Compound  Space group  Method  Result
C8H16Br4S2Te  P21/c  r2SCAN+rVV10  average Bader volume per C atom 8.9 Å3; average Bader volume per H atom 6.2 Å3; average Bader volume per Te atom 20.4 Å3; average Bader volume per S atom 22.0 Å3; average Bader volume per Br atom 37.8 Å3
ZrAg3In  Cmcm  r2SCAN  average Bader volume per Zr atom 15.5 Å3; average Bader volume per Ag atom 19.8 Å3; average Bader volume per In atom 20.2 Å3
Mg2Ni2Cu  P4/mbm  r2SCAN  average Bader volume per Mg atom 6.0 Å3; average Bader volume per Ni atom 20.5 Å3; average Bader volume per Cu atom 18.4 Å3
CaAg4Sn12  Im-3  r2SCAN  average Bader volume per Ca atom 17.9 Å3; average Bader volume per Ag atom 22.5 Å3; average Bader volume per Sn atom 28.7 Å3
SrCaAl  Pnma  r2SCAN  average Bader volume per Sr atom 24.7 Å3; average Bader volume per Ca atom 18.7 Å3; average Bader volume per Al atom 61.4 Å3
ordered Sr0.5Ca0.5Bi  P4/mmm  r2SCAN+rVV10  average Bader volume per Sr atom 20.4 Å3; average Bader volume per Ca atom 16.3 Å3; average Bader volume per Bi atom 46.1 Å3
YCoGa4  Cmcm  r2SCAN  average Bader volume per Y atom 15.4 Å3; average Bader volume per Co atom 14.4 Å3; average Bader volume per Ga atom 17.6 Å3
NaIr(SO4)2  C2/m  r2SCAN  average Bader volume per Na atom 8.9 Å3; average Bader volume per Ir atom 13.3 Å3; average Bader volume per S atom 3.6 Å3; average Bader volume per O atom 14.5 Å3
TlGaSiO4  P63  r2SCAN  average Bader volume per Tl atom 28.8 Å3; average Bader volume per Ga atom 8.6 Å3; average Bader volume per Si atom 2.8 Å3; average Bader volume per O atom 16.5 Å3
C14H24LiP  P-1  r2SCAN+rVV10  average Bader volume per Li atom 3.9 Å3; average Bader volume per C atom 10.9 Å3; average Bader volume per P atom 7.0 Å3; average Bader volume per H atom 6.8 Å3
EuPd2Ge  Pnma  r2SCAN  average Bader volume per Eu atom 18.8 Å3; average Bader volume per Pd atom 20.6 Å3; average Bader volume per Ge atom 17.1 Å3
Ba3PbBi6Se13  P21/m  r2SCAN+rVV10  average Bader volume per Ba atom 27.0 Å3; average Bader volume per Pb atom 25.5 Å3; average Bader volume per Bi atom 24.5 Å3; average Bader volume per Se atom 33.7 Å3
Sr2CdAs2  Cmc21  r2SCAN+rVV10  average Bader volume per Sr atom 20.6 Å3; average Bader volume per Cd atom 23.0 Å3; average Bader volume per As atom 39.2 Å3
Li3CeSc2Se6  C2/m  r2SCAN  average Bader volume per Li atom 4.1 Å3; average Bader volume per Ce atom 20.3 Å3; average Bader volume per Sc atom 10.9 Å3; average Bader volume per Se atom 35.5 Å3
ErCr6Ge6  Amm2  r2SCAN  average Bader volume per Er atom 15.2 Å3; average Bader volume per Cr atom 12.1 Å3; average Bader volume per Ge atom 19.3 Å3
Sr2BiPdO6  P21/c  r2SCAN  average Bader volume per Sr atom 16.2 Å3; average Bader volume per Bi atom 13.3 Å3; average Bader volume per Pd atom 11.4 Å3; average Bader volume per O atom 13.3 Å3
AgCuTiS3  P21/m  r2SCAN  average Bader volume per Ag atom 18.0 Å3; average Bader volume per Cu atom 12.5 Å3; average Bader volume per Ti atom 9.0 Å3; average Bader volume per S atom 23.4 Å3
IrAl2  Cmcm  r2SCAN  average Bader volume per Ir atom 33.2 Å3; average Bader volume per Al atom 6.0 Å3
La2ZnGa4Al3  P-4m2  r2SCAN  average Bader volume per La atom 23.4 Å3; average Bader volume per Zn atom 17.8 Å3; average Bader volume per Ga atom 25.4 Å3; average Bader volume per Al atom 12.4 Å3
TlCeTe2  R-3m  r2SCAN+rVV10  average Bader volume per Tl atom 32.7 Å3; average Bader volume per Ce atom 23.1 Å3; average Bader volume per Te atom 45.5 Å3
C3H6Cl4CuN2O  P21/c  r2SCAN+rVV10  average Bader volume per Cu atom 10.6 Å3; average Bader volume per C atom 9.1 Å3; average Bader volume per O atom 15.8 Å3; average Bader volume per N atom 13.1 Å3; average Bader volume per H atom 3.3 Å3; average Bader volume per Cl atom 29.5 Å3
C22H18N4O4  P-1  r2SCAN+rVV10  average Bader volume per C atom 9.5 Å3; average Bader volume per H atom 4.9 Å3; average Bader volume per O atom 17.5 Å3; average Bader volume per N atom 14.1 Å3
Cs13Nb2In6As10  P-1  r2SCAN+rVV10  average Bader volume per Cs atom 39.6 Å3; average Bader volume per Nb atom 16.7 Å3; average Bader volume per In atom 33.2 Å3; average Bader volume per As atom 40.4 Å3
MnNi3Zn4  Immm  r2SCAN  average Bader volume per Mn atom 10.9 Å3; average Bader volume per Ni atom 12.8 Å3; average Bader volume per Zn atom 12.1 Å3